Simulation summary

GGA-PBEsol gives Ca5MgSSe5 in Cm a hole effective mass (harmonic mean over directions) of 0.393 mₑ, a polycrystalline shear modulus in the Voigt-Reuss-Hill approximation of 35.80 GPa, an isotropic Young's modulus in the Voigt–Reuss–Hill (VRH) scheme of 88.22 GPa, a max. Γ phonon freq. (computed cell) of 267.6 cm-1, an enthalpy of mixing ΔH_mix from the C2/m end members Mg₆SSe₅ and Ca₆SSe₅ of 17.51 meV atom⁻¹ and a Poisson's ratio (Voigt–Reuss–Hill average) of 0.232. r2SCAN+D3(BJ) gives Sr₂SeH₂ in I4/mmm an average volume per atom of 19.9 A^3/atom. PET-OMat-S+D3(BJ) (machine-learned potential) gives AlNbO4 in I-4m2 an average volume per atom of 11.7 A^3/atom. GGA-PBEsol predicts that spinel zinc gallium oxide in Fd3̄m (+3% uniaxial strain along [110], other dimensions held) has a lowest q = 0 optical phonon frequency ν_opt (minus sign if imaginary) of 122.6 cm-1. r²SCAN gives GaCd₂AgSe₃S in Cm an average volume per atom of 25.9 A^3/atom. HSE predicts that ZnLa₂Ca in P4/mmm (+1.6% biaxial strain in the (100) plane) has an average volume per atom of 35.2 A^3/atom. LAK predicts that MgK₂I₄ in I4/mmm has an E_f of -1.53 eV/atom. r²SCAN gives Pt₄MoNb in Pmmm a cell parameter a of 2.781 angstrom, a lattice parameter b of 3.966 angstrom, a unit-cell edge length c of 8.409 angstrom, a D_calc of 17.35 g/cm³ and a mean nearest-neighbor separation of 2.757 angstrom. r2SCAN+SOC gives Ni₃CoLa₄Ca₂ in Cm (-1% biaxial strain in the (001) plane) an electronic DOS in a window of about ±0.2 eV centered on the Fermi energy of 0.795 states/eV per atom, a strain energy of 1.462 meV atom⁻¹ and an average in-plane stress (tensile positive) of -0.821 GPa. GGA-PBEsol gives AgYLaNa in P4mm a D_calc of 5.215 g/cm³, a mean nearest-neighbor separation of 3.192 angstrom, a cell parameter a of 3.621 angstrom, a unit-cell edge length c of 8.711 angstrom and a mean distance between the sodium site and the 13 closest atoms of 3.508 angstrom. r²SCAN predicts that MnFe2Si3 in Cmmm has an electronic DOS in a window of about ±0.2 eV centered on the Fermi energy of 0.430 states/eV per atom, a spin polarisation near the Fermi level of -43.32 % and a largest atomic spin magnetic moment of 2.020 Bohr magnetons. HSE gives Pt₂Rb₄S₂TeSe in Cm an E_f of -1.00 eV/atom.